{"compound": "YOBr", "space_group": "P4/nmm, #129", "system": "orbitals: Br O Y", "method": "r²SCAN+D4", "share of Y d at the top of a free layer's filled states [%]": 0.0, "share of Br s at the bottom of a free layer's empty states [%]": 4, "share of Br p at the bottom of a free layer's empty states [%]": 1, "share of O s at the bottom of a free layer's empty states [%]": 0.0, "share of O p at the bottom of a free layer's empty states [%]": 3, "share of Y s at the bottom of a free layer's empty states [%]": 49}